DFT results

We ran r2SCAN on Cl on O's site in amorphous InGaZnO4 of low density (5.53 g/cm³) (charge +1, as a chloride ion, with Cl bonded to Zn at 2.37 Å, In at 2.70 Å, In at 2.99 Å) (remark: a learned potential made the glass) and found that its harmonic wavenumber of the highest localised defect vibration (host immobilised) is 245 cm-1 and its AIM charge q(Cl) of that atom is -0.67 e.